Simulation summary

crystal & symmetry & system & functional & result \\
\hline
Sr4TeSe3 & R-3m & - & PET-OMat-S+D3(BJ) (machine-learned potential) & minimum optical phonon frequency ω$_{min}$ at the Γ point (imaginary modes negative) 57.95 1/cm \\
ScInAl$_{2}$N$_{4}$ & P2/m & - & MACE-MPA-0 (machine-learned potential) & minimum optical phonon frequency ω$_{min}$ at the Γ point (imaginary modes negative) 127.8 1/cm \\
Ga2S2Se & Cc & -3% biaxial strain in the (001) plane, other dimensions held & DFT (PBEsol) & minimum optical phonon frequency ω$_{min}$ at the Γ point (imaginary modes negative) 59.43 1/cm \\
CaScCu2Si2 & P-3m1 & - & MACE-MPA-0 (machine-learned potential) & minimum optical phonon frequency ω$_{min}$ at the Γ point (imaginary modes negative) 81.89 1/cm \\
Sr$_{2}$ZnSe$_{2}$F$_{2}$ & P-4m2 & - & WC & minimum optical phonon frequency ω$_{min}$ at the Γ point (imaginary modes negative) 78.93 1/cm \\
Pd$_{3}$Zn & I4/mmm & - & HSE12s & minimum optical phonon frequency ω$_{min}$ at the Γ point (imaginary modes negative) 126.3 1/cm \\
InGaY$_{2}$N$_{4}$ & R3m & +3.6% uniaxial deformation along [11-20] & DFT (PBEsol) & minimum optical phonon frequency ω$_{min}$ at the Γ point (imaginary modes negative) 34.21 1/cm \\
IrAg$_{7}$ & Fm-3m & ε$_{biax}$ = +3% in the (001) plane & r2SCAN meta-GGA & minimum optical phonon frequency ω$_{min}$ at the Γ point (imaginary modes negative) 56.78 1/cm \\
In2Al2P3As & P-4m2 & - & GFN1-xTB (tight binding) & minimum optical phonon frequency ω$_{min}$ at the Γ point (imaginary modes negative) 31.10 1/cm \\
Ag2HgGeTe4 & I-4 & +1.5% biaxial strain in the (001) plane, other dimensions held & r2SCAN meta-GGA & minimum optical phonon frequency ω$_{min}$ at the Γ point (imaginary modes negative) 23.15 1/cm \\
MgCdHg2S4 & I-42m & - & DFT (PBEsol) & minimum optical phonon frequency ω$_{min}$ at the Γ point (imaginary modes negative) 28.54 1/cm \\
powellite (calcium molybdate) & - & +3% uniaxial deformation along [110] & HSE06 hybrid DFT & minimum optical phonon frequency ω$_{min}$ at the Γ point (imaginary modes negative) 118.2 1/cm \\
La$_{3}$YO & Pm-3m & - & MACE-MPA-0 (machine-learned potential) & minimum optical phonon frequency ω$_{min}$ at the Γ point (imaginary modes negative) 56.82 1/cm \\
Cs$_{2}$Na$_{2}$SeTe & P4mm & - & DFT-LDA & minimum optical phonon frequency ω$_{min}$ at the Γ point (imaginary modes negative) 45.61 1/cm; mean high-frequency relative permittivity 4.526; directionally averaged long-wavelength refractive index 2.127; birefringence (n$_{e}$ − n$_{o}$) -0.021 \\
ordered In0.25Al0.25Ga0.5P & Amm2 & on the lattice of InAlGa2As4 & PET-OMAD-S (machine-learned potential) & minimum optical phonon frequency ω$_{min}$ at the Γ point (imaginary modes negative) 67.58 1/cm \\
SrSnS$_{2}$ & P2$_{1}$/m & - & r2SCAN meta-GGA & minimum optical phonon frequency ω$_{min}$ at the Γ point (imaginary modes negative) 46.99 1/cm \\
Pb2NH & P-3m1 & - & vdW-DF2 & minimum optical phonon frequency ω$_{min}$ at the Γ point (imaginary modes negative) -236.2 1/cm \\
Sc$_{2}$InN & P6$_{3}$/mmc & - & DFT (PBEsol) & minimum optical phonon frequency ω$_{min}$ at the Γ point (imaginary modes negative) 63.04 1/cm; phonon contribution to the basal-plane electrical resistivity at 300 K 13.02 μΩ cm; e-ph resistivity at 300 K (I ∥ c) 80.67 μΩ cm; EPC constant λ 0.297; 300 K electron mean free path 7.498 nm \\
layered lithium niobite & - & ε$_{biax}$ = -2% in the (10-10) plane & HISS & minimum optical phonon frequency ω$_{min}$ at the Γ point (imaginary modes negative) 78.64 1/cm \\
CsMgInBr$_{2}$Cl$_{4}$ & C2 & - & DFT (PBEsol) & minimum optical phonon frequency ω$_{min}$ at the Γ point (imaginary modes negative) 35.98 1/cm; mean high-frequency relative permittivity 2.855; directionally averaged long-wavelength refractive index 1.690 \\
Mo$_{4}$C$_{3}$ & Cmmm & - & PET-MAD-S 1.6 (machine-learned potential) & minimum optical phonon frequency ω$_{min}$ at the Γ point (imaginary modes negative) 81.18 1/cm \\
Ta2Se & P4/nmm & +2.4% uniaxial strain along [100], other dimensions held & rVV10 & minimum optical phonon frequency ω$_{min}$ at the Γ point (imaginary modes negative) 42.74 1/cm \\
Nb$_{2}$TiC$_{3}$ & Immm & - & HSE06 hybrid DFT & minimum optical phonon frequency ω$_{min}$ at the Γ point (imaginary modes negative) 188.6 1/cm \\
Ti2CoAl3 & P4/mmm & on the lattice of Mn2CoAl3 & r2SCAN meta-GGA & minimum optical phonon frequency ω$_{min}$ at the Γ point (imaginary modes negative) 182.4 1/cm \\